PBE segregation energy in McLean's isotherm predicts that Cu–0.15% Nb with a grain size of 90 nm and Σ5(310) grain boundaries has a solute left in the grains of 0.022 at%.
PBE segregation energy in McLean's isotherm predicts that Cu–0.1% Zr with a grain size of 140 nm and Σ5(310) grain boundaries has a solute left in the grains of 0.018 at%.
PBE segregation energy in McLean's isotherm gives Cu with 0.23% Zr, 60 nm grains and Σ5(310) boundaries a solute left in the grains of 0.039 at%.
PBE with saddles predicts that Cu–0.22% Y with a grain size of 60 nm and Σ5(310) grain boundaries has a solute left in the grains of 0.029 at% and a segregation energy of -2.04 eV.
PBE segregation energy in McLean's isotherm gives Cu with 0.07% In, 120 nm grains and Σ5(310) boundaries a solute left in the grains of 0.000 at%.
PBE segregation energy in McLean's isotherm gives Cu with 0.24% In, 40 nm grains and Σ5(310) boundaries a solute left in the grains of 0.000 at%.
PBE segregation energy in McLean's isotherm gives Al–0.3% Ca with a grain size of 46 nm and Σ5(310) grain boundaries a solute left in the grains of 0.022 at%.
PBE segregation energy in McLean's isotherm gives Ag–0.8% Sc with a grain size of 25 nm and Σ5(310) grain boundaries a solute left in the grains of 0.281 at%.